Computed values

At the GGA-PBEsol level, a single Pt atom adsorbed on Ir(110) shows a nearest-neighbour distance to Ir at the preferred adsorption site of 2.58 angstrom, an adatom z coordinate at its ground-state site, with the clean surface's topmost atom at z = 0 of 1.31 angstrom, a net Bader charge at the lowest-energy adsorption site of -0.23 e and an abs(μ_spin) on the adatom (Hirshfeld, lowest site) of 0.00 μB.